rev-vdW-DF2 run on CH₃O* on Al/Ir-terminated IrAl(110), slab area 1.02 × 10⁻¹⁴ cm² per cell (remark: not checked against measurements; the surface itself rearranges) finished: mean formation energy per adsorbate (6.8 per nm², against CH4(g), H2O(g) and H2(g)) = 0.42 eV, mean formation energy per adsorbate (7.8 per nm², against CH4(g), H2O(g) and H2(g)) = 0.47 eV, mean formation energy per adsorbate (8.8 per nm², against CH4(g), H2O(g) and H2(g)) = 0.48 eV, mean formation energy per adsorbate (9.8 per nm², against CH4(g), H2O(g) and H2(g)) = 0.61 eV, mean formation energy per adsorbate (11.7 per nm², against CH4(g), H2O(g) and H2(g)) = 0.80 eV
BEEF-vdW on rev-vdW-DF2 geometries run on clean Ir(111) single-crystal surface, ordered monolayer of the carboxylic acid C19H38O2 (R-COOH → RCOO* + ½ H2, R = octadecyl), Γ = 4.49 molecules nm⁻², 2/cell (remark: this kind of calculation missed its lab check; such changes were mostly too negative) finished: change in work function on coating = -1.85 eV